DFT results

triclinic Si7P3H13 (No. 1) was studied in r2SCAN, where its net spin moment equals 0.00 μB per atom.
Within r2SCAN+rVV10, orthorhombic strontium magnesium tetrafluoride (SrMgF4) (No. 36) is found to have a net spin moment of 0.00 μB per atom.
Within PBE, hexagonal Fe3Mn3BP2 (No. 189) is found to have a net spin moment of 1.34 μB per atom.
Within PBE, orthorhombic BiEuO2I (No. 63) is found to have a net spin moment of 1.39 μB per atom.
Within r2SCAN, GdIr3 (P63/mmc) (remark: the magnetic order is undecided) is found to have a net spin moment of 1.73 μB per atom.
hexagonal Be4MoNbC4 (No. 194) was studied in r2SCAN, where its net spin moment equals 0.00 μB per atom.
Al2Se2S (Imm2) was studied in r2SCAN+rVV10, where its net spin moment equals 0.00 μB per atom.
Within r2SCAN, tetragonal Sn2Zn2Sr (No. 129) is found to have a net spin moment of 0.00 μB per atom.
monoclinic YSrCsBr6 (No. 7) was studied in r2SCAN+rVV10, where its net spin moment equals 0.00 μB per atom.
Within PBE, tetragonal Sn2Pt4ScTm (No. 123) (remark: 4f moments left out) is found to have a net spin moment of 0.00 μB per atom.
cubic manganese(IV) selenite (Mn(SeO3)2) (No. 205) was studied in r2SCAN, where its net spin moment equals 0.00 μB per atom.
Within r2SCAN, monoclinic SnZrSr2O6 (No. 14) is found to have a net spin moment of 0.00 μB per atom.